DFT results

Formula	Symmetry	Case	Functional	Remark	Result	measured
VRuNiPt	No. 47	-	DFT (PBEsol)	-	cell volume per atom 13 Å3/atom	-
Nb3WPt8	Immm	-	HSE12s	-	calculated band gap 0.0 eV	-
Mg₂PtPd₃	No. 65	+2.25% biaxial strain in the (001) plane	DFT (r2SCAN)	-	calculated band gap 0.0 eV	-
SrP₂PtO₆	No. 166	-	DFT (r2SCAN)	-	formation energy -1.9 eV per atom	-
Mg₃La₄Ge	No. 123	+1.5% biaxial strain in the (110) plane, other dimensions held	DFT (r2SCAN)	-	density of states within about 0.2 eV of the Fermi energy 0.958 states/eV per atom; strain-induced change in total energy 3.850 meV per atom; half-trace of the in-plane stress tensor (compression negative) 1.348 GPa	-
CdSbO₂F	No. 11	+2% uniaxial strain along [010]	HSE06+D3	-	calculated lowest direct band-gap energy E_dir 3.230 eV; orientationally averaged effective hole mass (harmonic average) 0.856 m_e; strain-induced change in total energy 1.974 meV per atom; stress along the uniaxial loading direction (positive for tension) 2.004 GPa	-
PbCdSe₂	No. 156	-	B1WC	-	calculated lowest direct band-gap energy E_dir 1.880 eV	-
Cu3As2O8	P-1	-	r²SCAN+rVV10	not the ground state	magnetic moment 0.2 μ_B/atom	-
NpH₃ (neptunium trihydride)	No. 164	-	GAM	-	max. atomic spin moment m_s 3.696 Bohr magnetons	-
NbWPd8	P4/m	-	optB88-vdW	doubtful: it includes the strain energy of another functional's geometry	formation energy -0.2 eV per atom	-
Hg₂SeTe	No. 121	-	Stillinger-Weber (force field)	-	cell volume per atom 31 Å3/atom	-
HfTaZr₂Ge₂	No. 99	-	MS-B86bl	-	cell volume per atom 19 Å3/atom	-
Ca₃OTe₂	No. 164	-	M06-SX	-	calculated lowest direct band-gap energy E_dir 1.997 eV; orientationally averaged effective hole mass (harmonic average) 0.359 m_e	-
Pd₂AuBi₄	No. 166	-	DFT (PBEsol)	-	density of states within about 0.2 eV of the Fermi energy 0.391 states/eV per atom	-
Si₅Ge₃Sn₂	No. 8	-	GFN1-xTB (tight binding)	without LO-TO splitting	top zone-centre optical mode 447 cm-1	-
Y₄SnPTe₂	No. 74	C2/m order with 62% unlike pairs	hybrid DFT (HSE06)	doubtful: it includes the strain energy of another functional's geometry	formation energy -1.4 eV per atom	-
Mg₇S₅Se₂	No. 166	-	mBJ	-	orientationally averaged effective hole mass (harmonic average) 0.629 m_e	-
CdHgZn2Te4	Cm	-0.5% biaxial strain in the (001) plane	DFT (PBEsol)	-	strain-induced change in total energy 0.451 meV per atom; half-trace of the in-plane stress tensor (compression negative) -0.335 GPa	-
W₂MoVTe₈	No. 156	-	r²SCANh	-	max. atomic spin moment m_s 1.355 Bohr magnetons	-
L12 lanthanum tristannide	No. 221	-	r²SCAN+SOC	-	calculated band gap 0.0 eV	band gap = 0 eV (a metal, no gap)
Sc2Ti2Ir3	R-3m	+3% uniaxial strain along [1-100], other dimensions held	DFT (PBEsol)	-	average distance from each atom to its closest neighbor 2.675 angstrom; shortest Ir–X distance (X in the first shell) 2.614 angstrom; maximum first-shell Ir–neighbour separation r_max 3.066 angstrom	-
Mg₆STe₅	No. 156	-	DFT (r2SCAN)	-	formation energy -1.1 eV per atom	-
CoPtIr₂Ge₂Si₆	No. 6	-1% biaxial strain in the (001) plane	MACE-MPA-0 (machine-learned potential)	-	cell volume per atom 16 Å3/atom	-
V3CuN	Pm-3m	-	rSCAN	-	cell volume per atom 12 Å3/atom	-